First-principles data

Crystal, Space group, System, Method, Remark, Result
C, Fd-3m, "Mg on C's site next to Sn on C's site, charge +1, spin 1/2, about Cs symmetry, nucleus: C with 4 C at 1.53 to 1.54 Å, 2.37 Å from the atom with the most spin, mean of 2 alike", r²SCAN on HSE06 geometries, in a test radical the isotropic part was over 25% off the all-electron value, A_iso(¹³C) 9.35 MHz; axial component b of the carbon-13 hyperfine tensor (A∥ = a + 2b) 2.35 MHz
3C-SiC, F-43m, "Cu on Si's site, 3C polytype, charge -2, spin 1/2, about C1 symmetry, nucleus: C with 4 Si at 1.87 to 1.91 Å, 4.76 Å from the atom with the most spin, the higher in isotropic coupling's size of 2 such", DD-PBE0 on HSE06 geometries, -, A_iso(¹³C) 9.39 MHz; axial component b of the carbon-13 hyperfine tensor (A∥ = a + 2b) 1.91 MHz; net spin within the atom's Voronoi cell 0.017 electrons